K₂Ni₃Te₄ (R3̄m) by DFT-PBE => atomic volume 30.6 Å³/atom
Ca₂TiO₄ (I4/mmm) by r2SCAN+rVV10 => formation energy from the elements -3.40 eV per atom
CeRu₄Al₃ (Im3̄m) by DFT-r2SCAN => density 8.70 g cm⁻³, decomposition energy ΔEd (compound minus competing phases) 54 meV/atom, cohesive energy (E_coh) 5.57 eV per atom, Fermi-level density of states 0.45 per eV per atom
pyrochlore manganese pyroantimonate by r2SCAN+U => formation energy from the elements -1.80 eV per atom
chalcopyrite zinc silicon diphosphide by r2SCAN+rVV10 => atomic volume 18.8 Å³/atom
half-Heusler HfPtPb (F-43m) by DFT-r2SCAN => atomic volume 22.2 Å³/atom
La₆Al₂CN (Fm3̄m) by DFT-r2SCAN => elastic shear modulus 42.9 GPa, Young's modulus E 105 GPa
CaNi2Pb (P4mm) by DFT-r2SCAN => formation energy from the elements -0.19 eV per atom
Rb₈EuTe₅ (I4̄) by DFT-PBE => calculated minimum direct band gap 0.20 eV
LiFeS₂ (I4̄2d) by r2SCAN linear response, mean field => Néel temperature in the mean-field approximation (linear response) 1508 K
Tl₂HgSnTe₄ (I4̄2m) by DFT-HSE06 => calculated electronic band gap 0.46 eV
NaB₄CN₃ (Cmcm) by DFT-r2SCAN => density 1.92 g cm⁻³, decomposition energy ΔEd (compound minus competing phases) 16 meV/atom, cohesive energy (E_coh) 6.29 eV per atom
Sm3Os (Pnma) by DFT-r2SCAN => atomic volume 28.3 Å³/atom
EuRhGe (I4₁md) by DFT-r2SCAN => formation energy from the elements -0.76 eV per atom
Rb2HgBr4 (P21/m) by r2SCAN+rVV10 => total magnetic moment per atom 0.00 Bohr magnetons per atom
Cr₂O₃(AsO₄) (P1̄) by r2SCAN+U => maximum local magnetic moment 2.33 μB, saturation magnetization 0.00 T, ferromagnetic stabilization energy relative to the lowest competing magnetic order -5.2 meV per magnetic atom
Nb2SeI5 (Cc) by r2SCAN+rVV10 => spin polarisation of the current along its most favourable direction 0.0 %, maximal altermagnetic spin-splitting energy 0.00 eV, avg. altermagnetic splitting ΔE_avg 0.000 eV, energy gain of the most stable altermagnetic configuration over the lowest non-altermagnetic one -6.9 meV per magnetic atom
Cs2CuSbSe4 (Fddd) by DFT-HSE06 => calculated minimum direct band gap 1.47 eV
Cs₂PdI₅Br (Fmm2) by r2SCAN+rVV10 => atomic volume 39.0 Å³/atom
Ca₄Gd₃I₁₇ (Cm) by DFT-r2SCAN (remark: the magnetic order is undecided) => maximum local magnetic moment 7.01 μB, saturation magnetization 0.21 T, ferromagnetic stabilization energy relative to the lowest competing magnetic order 0.0 meV per magnetic atom
Cu₂GaAlTe₄ (I4̄2m) by r2SCAN+rVV10 => total magnetic moment per atom 0.00 Bohr magnetons per atom
Cs2CoBr4 (Pnma) by r2SCAN+U+rVV10 => formation energy from the elements -1.52 eV per atom
AgCuGa2Te2Se2 (C2) by r2SCAN+rVV10 => density 5.86 g cm⁻³, decomposition energy ΔEd (compound minus competing phases) 34 meV/atom, cohesive energy (E_coh) 3.37 eV per atom
La₂TiVO₆ (C2/m) by r2SCAN+U => formation energy from the elements -3.45 eV per atom